DFT results

α-AlF3(11-20), reaction AlBr3* → Al vacancy + AlBr3(g) at a top Al atom (originally bonded to 5 F), 1.39 nm² cell | ωB97M-V//r2SCAN+rVV10 (remark: not checked against measurements; a state may be metastable) | desorption energy of the volatile etch product: 3.14 eV
4H-SiC, Al-for-Si substitution complexed with an O-for-C substitution, most stable geometry for each charge state | HSE06 (remark: not checked against measurements) | lowest principal value of the force dipole tensor at defect charge q = +1, Fermi level at the top of the valence band (positive when it dilates the crystal): -2.1 eV | middle principal elastic dipole moment at charge +1, Fermi level at VBM (sign convention: positive expands the crystal): 3.4 eV | most positive principal value of the elastic dipole tensor for charge state +1, Fermi level pinned at the VBM (positive for an expansive defect): 3.5 eV